First-principles data

rhombohedral TiNbCSi in #160 / DFT-PBEsol / volume: 13.3 Å³/atom
tetragonal InTe in #140 / DFT (LDA) / lowest optical phonon at the zone centre (negative if imaginary): -39.84 cm⁻¹
monoclinic Co$_3$NiCu$_4$ in #5, (100) in-plane biaxial strain of -0.5% / DFT-PBEsol / calculated band gap: 0.00 eV
Nb / DFT-PBEsol / density of states within about 0.2 eV of the Fermi level: 1.468 states/eV per atom / mean Fermi velocity: 5.773 10⁵ m/s
monoclinic K$_3$GaSe$_3$ in #14 / PET-OMat-S (machine-learned potential) / volume: 32.9 Å³/atom
tetragonal Sr$_2$MnO$_3$Cl in #129, FM / DFT-PBEsol / calculated band gap: 0.00 eV
tetragonal CuO in #131, [110] axis strained uniaxially by -1% / DFT-r2SCAN / calculated band gap: 0.00 eV
monoclinic Cr$_2$SO$_4$F$_2$ in #15 / PBE+U / energy of formation: -2.20 eV/atom
RbKTiCl6 in F-43m / GW (G0W0@PBEsol) / calculated smallest direct gap: 4.713 eV
ZnPbO2 in P4mm, +1% uniaxial strain along [100] / rev-vdW-DF2 / lattice constant c: 4.073 Å / density: 7.724 g/cm³ / mean distance to the nearest neighbour: 2.115 Å / shortest distance from O to its first shell of neighbours: 2.020 Å / longest distance from O to its first shell of neighbours: 2.048 Å / mean transverse strain: -0.483 %
ordered Hg$_{0.5}$Zn$_{0.5}$Cl$_2$, two-dimensional crystal, uniaxial strain ε$_{yy}$ = +1.5%, y in-plane and ⊥ shortest lattice vector / DFT-PBE / transverse strain in the plane: -1.829 %
ZrTiO4 in Cmmm, +1% biaxial strain in the (001) plane / rigid-ion Morse (force field) / volume: 11.8 Å³/atom
hexagonal AlSn$_2$N in #194 / PET-OMAD-S (machine-learned potential) / volume: 18.2 Å³/atom
Ag3PTe4 in I-42m / PET-OMat-S (machine-learned potential) (remark: without LO-TO splitting) / top optical phonon: 275 cm-1
monoclinic Sn$_3$Ge$_4$Te$_7$ in #12, (010) in-plane biaxial strain of -1.5% / DFT-r2SCAN / calculated band gap: 0.00 eV
tetragonal LaPbAlTiO$_6$ in #129 / AM05 (remark: doubtful: it includes the strain energy of another functional's geometry) / energy of formation: -2.95 eV/atom
Al4P3Sb in R3m, +1% uniaxial strain along [0001] / DFT-PBE / mean transverse strain: -0.198 %
tetragonal La$_2$ScAlO$_6$ in #123, P = 1.5 GPa / DFT (LDA) / lattice constant a: 3.887 Å / lattice constant c: 7.646 Å / density: 6.406 g/cm³ / mean distance to the nearest neighbour: 2.048 Å / shortest distance from Al to its first shell of neighbours: 1.797 Å / longest distance from Al to its first shell of neighbours: 1.944 Å
cubic WNiAl$_2$ in #225, lattice fixed to that of NbNiAl$_2$ / DFT-r2SCAN / calculated band gap: 0.00 eV
monoclinic ordered InGa$_{0.5}$Al$_{0.5}$Se$_3$ in #8 / DFT-PBEsol / energy of formation: -0.55 eV/atom
trigonal ordered Hf$_{0.5}$Ti$_{0.5}$S$_2$ in #164 / PET-MAD-S 1.6+D3(BJ) (machine-learned potential) / lowest optical phonon at the zone centre (negative if imaginary): 32.29 cm⁻¹
PbCdSeTe in R3m, at 6 GPa / DFT-HSE06 (remark: doubtful: the k-points may have missed a band edge, or a crossing of bands) / calculated band gap: 0.30 eV
SrCd2PSb in P3m1 / DFT-PBEsol / volume: 26.4 Å³/atom
PtSe2, sheet, +1% uniaxial strain in its plane, at right angles to a shortest lattice vector / DFT-PBEsol / mean distance to the nearest neighbour: 2.500 Å / height between the outermost atoms: 2.578 Å / shortest distance from Pt to its first shell of neighbours: 2.500 Å / longest distance from Pt to its first shell of neighbours: 2.506 Å / transverse strain in the plane: -0.273 %
orthorhombic ordered Ba$_{0.5}$Sr$_{0.5}$PbO$_3$ in #44, shear strain of +4.5% between the [100] and [010] directions / DFT-PBEsol / energy relative to the unstrained cell: 3.169 meV/atom / shear stress: 1.519 GPa
NbTi3Si3Ge in Pm, +3% shear strain between [010] and [001] / DFT-PBEsol / density of states within about 0.2 eV of the Fermi level: 0.597 states/eV per atom / energy relative to the unstrained cell: 7.263 meV/atom / shear stress: 5.209 GPa
monoclinic InGaAlN$_3$ in #9, +2.4% equibiaxial strain in (100), other strain components zero / PET-OMAD-S (machine-learned potential) / energy relative to the unstrained cell: 16.40 meV/atom / mean in-plane stress, positive in tension: 8.530 GPa
PbCl$_2$, two-dimensional crystal, uniaxial strain of +1% parallel to the shortest primitive vector / RPBE / energy relative to the unstrained cell: 0.091 meV/atom / uniaxial stress, positive in tension: 0.161 N/m
rhombohedral ordered MnZr$_{0.5}$Ti$_{0.5}$O$_3$ in #146, (0001) in-plane biaxial strain of +0.75% / DFT-PBE / net moment: 0.00 μB/atom
Pt3Se4Te2 in C2/m / DFT-PBE / lattice constant a: 6.739 Å / lattice constant b: 11.66 Å / lattice constant c: 5.371 Å / density: 9.099 g/cm³ / mean distance to the nearest neighbour: 2.582 Å / β of the conventional cell: 91.18 °
orthorhombic perovskite CdSnO$_3$, [010] axis strained uniaxially by +0.75% / DFT-r2SCAN / hole mass (harmonic mean over directions): 1.987 m_e / energy relative to the unstrained cell: 0.397 meV/atom / uniaxial stress, positive in tension: 1.655 GPa
monoclinic CaZrPd$_4$P$_4$ in #12, (100) in-plane biaxial strain of +0.5% / DFT-PBE / volume: 16.4 Å³/atom